Computed values

Q: What does r²SCAN with HSE06's shift give for glassy Zn–W–Ge–O (27.5 at.% Zn, 8 at.% W, 4.4 at.% Ge and 60.2 at.% O) (remark: a learned potential made the glass)?
A: The theoretical Tauc gap is 3.73 eV and the refractive index at 633 nm is 1.932.

Q: What does r²SCAN with HSE06's shift give for glassy Si–Al–O–N (23.9 at.% Si, 15.9 at.% Al, 37.3 at.% O and 22.9 at.% N) (remark: a learned potential made the glass)?
A: The theoretical Tauc gap is 5.50 eV and the refractive index at 633 nm is 1.764.

Q: What does r²SCAN with HSE06's shift give for glassy Si–O–N (38.6 at.% Si, 30.1 at.% O and 31.3 at.% N) (remark: a learned potential made the glass)?
A: The theoretical Tauc gap is 4.71 eV and the refractive index at 633 nm is 1.785.

Q: What does r²SCAN with HSE06's shift give for glassy B–Si–Y–O (13.9 at.% B, 12 at.% Si, 11.7 at.% Y and 62.4 at.% O) (remark: a learned potential made the glass)?
A: The theoretical Tauc gap is 6.65 eV and the refractive index at 633 nm is 1.680.

Q: What does r²SCAN with HSE06's shift give for glassy Nb–W–O (22.5 at.% Nb, 5.3 at.% W and 72.2 at.% O) (remark: a learned potential made the glass)?
A: The theoretical Tauc gap is 4.02 eV.

Q: What does r²SCAN with HSE06's shift give for amorphous Ge63Ti37 oxide (remark: a learned potential made the glass)?
A: The theoretical Tauc gap is 4.76 eV and the refractive index at 633 nm is 1.837.

Q: What does r²SCAN with HSE06's shift give for glassy Si–Ba–O–N (27.1 at.% Si, 12.2 at.% Ba, 49.2 at.% O and 11.5 at.% N) (remark: a learned potential made the glass)?
A: The theoretical Tauc gap is 5.19 eV and the refractive index at 633 nm is 1.687.

Q: What does r²SCAN with HSE06's shift give for glassy Si–O–N (35.7 at.% Si, 50.2 at.% O and 14.1 at.% N) (remark: a learned potential made the glass)?
A: The theoretical Tauc gap is 6.09 eV and the refractive index at 633 nm is 1.594.

Q: What does r²SCAN with HSE06's shift give for glassy Zr–Ti–La–O (17.1 at.% Zr, 12.3 at.% Ti, 4.8 at.% La and 65.9 at.% O) (remark: a learned potential made the glass)?
A: The theoretical Tauc gap is 4.46 eV and the refractive index at 633 nm is 2.226.

Task: estimate the r²SCAN with HSE06's shift result for glassy Ta–Nb–O (15.7 at.% Ta, 12.9 at.% Nb and 71.4 at.% O) (remark: a learned potential made the glass).
Answer: theoretical Tauc gap 4.33 eV and refractive index at 633 nm 2.096

Q: What does r²SCAN with HSE06's shift give for glassy Ge$_{3}$Se$_{2}$S$_{5}$ (remark: a learned potential made the glass; this method failed a lab check: Tauc gap, between like materials)?
A: The theoretical Tauc gap is 1.98 eV.

Task: estimate the r²SCAN with HSE06's shift result for glassy Ta–Ti–Bi–Te–O (10.1 at.% Ta, 10.1 at.% Ti, 5.5 at.% Bi, 6.8 at.% Te and 67.4 at.% O) (remark: a learned potential made the glass).
Answer: theoretical Tauc gap 3.88 eV and refractive index at 633 nm 2.267

Task: estimate the r²SCAN with HSE06's shift result for glassy Ge–Al–O (28.8 at.% Ge, 5.5 at.% Al and 65.8 at.% O) (remark: a learned potential made the glass).
Answer: theoretical Tauc gap 4.58 eV and refractive index at 633 nm 1.643

Q: What does r²SCAN with HSE06's shift give for glassy GePTeSe (atomic ratio Ge:P:Te:Se = 10:15:40:35) (remark: a learned potential made the glass; this method failed a lab check: Tauc gap, between like materials)?
A: The theoretical Tauc gap is 0.925 eV.

Q: What does r²SCAN with HSE06's shift give for amorphous Si53B19Y18Zr10 oxide (remark: a learned potential made the glass)?
A: The theoretical Tauc gap is 6.12 eV and the refractive index at 633 nm is 1.642.

Q: What does r²SCAN with HSE06's shift give for amorphous Al54Hf36La10 oxide (remark: a learned potential made the glass)?
A: The theoretical Tauc gap is 5.80 eV and the refractive index at 633 nm is 1.893.

Q: What does r²SCAN with HSE06's shift give for amorphous Sb60Ge10S21Te9 (remark: a learned potential made the glass; this method failed a lab check: Tauc gap, between like materials)?
A: The theoretical Tauc gap is 0.375 eV.

Q: What does r²SCAN with HSE06's shift give for glassy Zn–W–Si–O (25.5 at.% Zn, 7.8 at.% W, 5.9 at.% Si and 60.8 at.% O) (remark: a learned potential made the glass)?
A: The theoretical Tauc gap is 3.96 eV and the refractive index at 633 nm is 1.921.

Task: estimate the r²SCAN with HSE06's shift result for amorphous Si71Al23B6 oxynitride with 60% N (remark: a learned potential made the glass).
Answer: theoretical Tauc gap 4.98 eV and refractive index at 633 nm 1.855

Q: What does r²SCAN with HSE06's shift give for amorphous La50Hf38Pb12 oxide (remark: a learned potential made the glass)?
A: The theoretical Tauc gap is 4.01 eV and the refractive index at 633 nm is 2.137.

Task: estimate the r²SCAN with HSE06's shift result for glassy Ge$_{5}$Sb$_{2}$S$_{3}$ (remark: a learned potential made the glass; this method failed a lab check: Tauc gap, between like materials).
Answer: theoretical Tauc gap 0.358 eV

Q: What does r²SCAN with HSE06's shift give for glassy GeSbSe (atomic ratio Ge:Sb:Se = 10:46:44) (remark: a learned potential made the glass; this method failed a lab check: Tauc gap, between like materials)?
A: The theoretical Tauc gap is 0.786 eV.

Q: What does r²SCAN with HSE06's shift give for glassy GeSiSeS (atomic ratio Ge:Si:Se:S = 14:20:50:16) (remark: a learned potential made the glass; this method failed a lab check: Tauc gap, between like materials)?
A: The theoretical Tauc gap is 2.07 eV.

Task: estimate the r²SCAN with HSE06's shift result for glassy Si–Zr–Ba–O–N (28.4 at.% Si, 6.8 at.% Zr, 4.8 at.% Ba, 30 at.% O and 30 at.% N) (remark: a learned potential made the glass).
Answer: theoretical Tauc gap 3.83 eV and refractive index at 633 nm 1.933